Computed values

Crystal, Symmetry, Case, Theory, Remark, Isotropic component of the ¹⁷⁷Hf hyperfine tensor [MHz], Dipolar ¹⁷⁷Hf hyperfine coupling constant T (A∥ = a_iso + 2T) [MHz]
HfO2 (hafnium oxide), Pca21, "H_i-Ti_Hf pair, charge -2, spin 1/2, about C1 symmetry, nucleus: Hf with 7 O at 2.02 to 2.30 Å, 3.72 Å from the atom with the most spin", r²SCAN on HSE06 geometries, hardly checked against measurements for such a metal; the electron may be partly the host's own; the isotropic part lacks core polarization, 4.53, 0.16